Calculated properties

crystal & symmetry & system & functional & remark & result \\
\hline
SnNi$_{3}$Au$_{3}$In$_{3}$ & P3m1 & - & r2SCAN & - & formation energy 0.0 eV per atom \\
MnCo$_{2}$Ni & I-4m2 & - & SevenNet-l3i5 (machine-learned potential) & without LO-TO splitting & highest-frequency Γ mode without LO–TO splitting 291 cm⁻¹ \\
C10H2CuF12O4 & P-1 & at 4 GPa & MACE-MPA-0+D3(BJ) (machine-learned potential) & without LO-TO splitting & highest-frequency Γ mode without LO–TO splitting 3299 cm⁻¹ \\
BaSrSb$_{2}$O$_{6}$ & Cm & - & HSE06 & - & calculated energy gap 1.6 eV \\